Calculated properties

When silicon ditelluride (No. 82) is calculated with DFT (r2SCAN), the volumetric mass density is 3.20 g/cc, the signed distance to the hull of all other phases (positive above) is 31 meV atom⁻¹ and the cohesive energy of the solid is 3.14 eV per atom. In the lab, SiTe2 (phase not stated) shows a density of 4.39 g/cm³.
When CdZnF4 (No. 88) is calculated with DFT (r2SCAN), the volumetric mass density is 5.68 g/cc, the signed distance to the hull of all other phases (positive above) is 22 meV atom⁻¹ and the cohesive energy of the solid is 3.53 eV per atom.
When FeCo3Ga4 (No. 123) is calculated with DFT (r2SCAN), the volumetric mass density is 8.88 g/cc, the signed distance to the hull of all other phases (positive above) is 81 meV atom⁻¹, the cohesive energy of the solid is 3.91 eV per atom and the density of states at the Fermi level is 0.24 per eV per atom.
We ran r²SCAN+U on Pb5V3O13 (No. 2) and found that its volumetric mass density is 7.10 g/cc and its signed distance to the hull of all other phases (positive above) is 39 meV atom⁻¹.
When Hf5TaC4 (No. 12) is calculated with DFT (r2SCAN), the volumetric mass density is 12.90 g/cc, the signed distance to the hull of all other phases (positive above) is 102 meV atom⁻¹, the cohesive energy of the solid is 7.84 eV per atom and the density of states at the Fermi level is 0.50 per eV per atom.
We ran DFT (r2SCAN) on ZnTiSiO5 (No. 9) and found that its volumetric mass density is 4.90 g/cc, its signed distance to the hull of all other phases (positive above) is 113 meV atom⁻¹ and its cohesive energy of the solid is 5.82 eV per atom.
When NaBaAgSiO4 (No. 82) is calculated with DFT (r2SCAN), the volumetric mass density is 5.21 g/cc, the signed distance to the hull of all other phases (positive above) is 64 meV atom⁻¹ and the cohesive energy of the solid is 5.09 eV per atom.
We ran DFT (r2SCAN) on MgHgSe2 (No. 166) and found that its volumetric mass density is 5.64 g/cc, its signed distance to the hull of all other phases (positive above) is 83 meV atom⁻¹ and its cohesive energy of the solid is 2.59 eV per atom.
We ran r²SCAN+U+rVV10 on copper peroxide (No. 61) and found that its volumetric mass density is 5.51 g/cc and its signed distance to the hull of all other phases (positive above) is 128 meV atom⁻¹.
When Pb3Hf5Si8O32 (No. 115) is calculated with r²SCAN+rVV10, the volumetric mass density is 7.09 g/cc, the signed distance to the hull of all other phases (positive above) is 44 meV atom⁻¹ and the cohesive energy of the solid is 6.50 eV per atom.
When FeTiN2 (No. 129) is calculated with DFT (r2SCAN), the volumetric mass density is 5.78 g/cc, the signed distance to the hull of all other phases (positive above) is 75 meV atom⁻¹, the cohesive energy of the solid is 5.72 eV per atom and the density of states at the Fermi level is 0.25 per eV per atom.
We ran DFT (r2SCAN) on Zr14O3N13 (No. 6) and found that its volumetric mass density is 6.69 g/cc, its cohesive energy of the solid is 7.15 eV per atom and its density of states at the Fermi level is 0.124 per eV per atom.
We ran DFT (r2SCAN) on Sc2Rh3Bi2 (No. 139) and found that its volumetric mass density is 9.65 g/cc, its signed distance to the hull of all other phases (positive above) is 67 meV atom⁻¹, its cohesive energy of the solid is 4.80 eV per atom and its density of states at the Fermi level is 0.53 per eV per atom.
We ran DFT (r2SCAN) on NdYAl2O6 (No. 11) and found that its volumetric mass density is 6.10 g/cc and its signed distance to the hull of all other phases (positive above) is 14 meV atom⁻¹.
We ran r²SCAN+rVV10 on Ta6RhSe2 (No. 139) and found that its volumetric mass density is 13.67 g/cc, its signed distance to the hull of all other phases (positive above) is 65 meV atom⁻¹, its cohesive energy of the solid is 7.18 eV per atom and its density of states at the Fermi level is 0.61 per eV per atom.
We ran DFT-PBEsol on MoZn (No. 67) and found that its volumetric mass density is 9.16 g/cc, its signed distance to the hull of all other phases (positive above) is 118 meV atom⁻¹ and its density of states at the Fermi level is 0.50 per eV per atom.
When Zr2N2Te (No. 164) is calculated with DFT (r2SCAN), the volumetric mass density is 6.69 g/cc, the signed distance to the hull of all other phases (positive above) is -59 meV atom⁻¹, the cohesive energy of the solid is 6.28 eV per atom and the density of states at the Fermi level is 0.11 per eV per atom.
We ran r²SCAN+U on VMoO3 (No. 148) and found that its volumetric mass density is 5.86 g/cc and its signed distance to the hull of all other phases (positive above) is 1 meV atom⁻¹.
We ran r²SCAN+rVV10 on MgTe (F-43m) and found that its volumetric mass density is 3.78 g/cc, its signed distance to the hull of all other phases (positive above) is -492 meV atom⁻¹ and its cohesive energy of the solid is 3.19 eV per atom. Experiment gives MgTe (phase not stated) a cohesive energy of 571 kJ/mol, or 2.96 eV per atom (heats of formation). Experiment gives MgTe (wurtzite, P63mc) a density of 3.85 g/cm³.
We ran DFT (r2SCAN) on Cs2PdGeO4 (No. 84) and found that its volumetric mass density is 4.37 g/cc, its signed distance to the hull of all other phases (positive above) is 68 meV atom⁻¹ and its cohesive energy of the solid is 4.06 eV per atom.
We ran r²SCAN+rVV10 on SrSn2O3 (No. 54) and found that its volumetric mass density is 4.60 g/cc, its signed distance to the hull of all other phases (positive above) is 139 meV atom⁻¹ and its cohesive energy of the solid is 4.90 eV per atom.
When vanadium pentoxide (No. 87) is calculated with r²SCAN+D4, the volumetric mass density is 2.59 g/cc and the signed distance to the hull of all other phases (positive above) is 53 meV atom⁻¹. Experimentally, V2O5 (orthorhombic, Pmmn) has a density of 3.35 g/cm³ (theoretical density).
We ran DFT (r2SCAN) on SrSnTe2 (No. 166) and found that its volumetric mass density is 5.39 g/cc and its cohesive energy of the solid is 3.49 eV per atom.
We ran DFT (r2SCAN) on Li4CaW3O12 (No. 13) and found that its volumetric mass density is 6.10 g/cc, its signed distance to the hull of all other phases (positive above) is 27 meV atom⁻¹ and its cohesive energy of the solid is 5.85 eV per atom.